Simulation summary

IrLa$_{6}$Se$_{5}$ in C2/m
functional: r2SCAN+rVV10
avg. Bader vol. (La): 23.0 Å³
avg. Bader vol. (Ir): 35.7 Å³
avg. Bader vol. (Se): 33.1 Å³

PtY$_{2}$Si$_{2}$ in C2/m
functional: DFT (r2SCAN)
spin contribution to the total magnetic moment with SOC: 0.48 μB per formula unit

ZrF$_{4}$ in P2$_{1}$/c
functional: DFT (r2SCAN)
electron effective mass m*: 2.90 m_e

Sn$_{2}$InCu in R3m
functional: DFT (r2SCAN)
theoretical electronic band gap E$_{g}$ with SOC included: 0.00 eV

Ba4SrIr3O12 in C2/m
functional: DFT (r2SCAN)
maximum spin moment within an atomic sphere: 0.68 Bohr magnetons

HoCa$_{2}$SbO$_{6}$ in R3
functional: DFT (r2SCAN)
electron effective mass in the ab plane: 0.49 m_e
electron effective mass along the c axis: 0.46 m_e

Sn$_{2}$Ti$_{6}$S in P$\bar{6}$2m, 119Sn Mössbauer spectrum
functional: DFT (r2SCAN)
Sn Mössbauer shift δ (w.r.t. CaSnO$_{3}$ or SnO$_{2}$): 1.73 mm/s
nuclear quadrupole splitting of Sn: -1.37 mm/s
EFG V$_{zz}$ (Sn): 16.5 ×10²¹ V/m²
(V$_{xx}$ − V$_{yy}$)/V$_{zz}$ at the Sn site: 0.00

Sn$_{2}$GaNa$_{5}$ in P2$_{1}$/m
functional: DFT (r2SCAN)
avg. Bader vol. (Na): 12.6 Å³
avg. Bader vol. (Ga): 41.4 Å³
avg. Bader vol. (Sn): 69.3 Å³

3R-ZrCl2 in R3m
functional: hybrid DFT (HSE06)
theoretical E$_{gap}$: 1.4 eV

AgLiCs$_{2}$F$_{6}$ in P$\bar{3}$m1
functional: DFT (r2SCAN)
EFG V$_{zz}$ (Cs): 4.67 ×10²¹ V/m²
(V$_{xx}$ − V$_{yy}$)/V$_{zz}$ at the Cs site: 0.00
Cs NQCC (absolute value): 0.387 MHz
frequency of the uppermost Cs NQR line: 0.083 MHz
EFG V$_{zz}$ (Li): 0.122 ×10²¹ V/m²
(V$_{xx}$ − V$_{yy}$)/V$_{zz}$ at the Li site: 0.00

TaYGe in I4/mmm
functional: DFT (r2SCAN)
C11: 157 GPa
C12: 125 GPa
C13: 53.6 GPa
C33: 192 GPa
C44: 71.2 GPa
C66: 118 GPa

C$_{12}$H$_{8}$O$_{4}$N$_{2}$ in P$\bar{1}$
functional: r2SCAN+rVV10
nearest-neighbour H–O distance: 1.02 Å
nearest-neighbour C–H distance: 1.08 Å
nearest-neighbour C–O distance: 1.24 Å
nearest-neighbour C–N distance: 1.33 Å
first-neighbor distance r(C–C): 1.38 Å

Pt$_{12}$Y$_{3}$Sb in P4/mmm
functional: DFT (r2SCAN)
mean atomic volume: 17 Å³/atom

Y7PdSe5 in Cmcm
functional: r2SCAN+rVV10
E$_{f}$: -1.7 eV atom⁻¹

RuNbY$_{2}$Si$_{2}$ in P$\bar{4}$m2
functional: DFT (r2SCAN)
Y 4d PDOS per atom integrated over occupied states: 2.1
band center ε_4d − E$_{F}$ of occupied Y states: -2.00 eV
Nb 4d PDOS per atom integrated over occupied states: 4.2
band center ε_4d − E$_{F}$ of occupied Nb states: -2.62 eV
Ru 4d PDOS per atom integrated over occupied states: 7.3
band center ε_4d − E$_{F}$ of occupied Ru states: -2.59 eV

ZrCuAuIn in F-43m
functional: DFT (r2SCAN)
Zr 4d PDOS per atom integrated over occupied states: 3.2
band center ε_4d − E$_{F}$ of occupied Zr states: -2.96 eV
Cu 3d PDOS per atom integrated over occupied states: 9.7
band center ε_3d − E$_{F}$ of occupied Cu states: -3.55 eV
Au 5d PDOS per atom integrated over occupied states: 9.5
band center ε_5d − E$_{F}$ of occupied Au states: -5.91 eV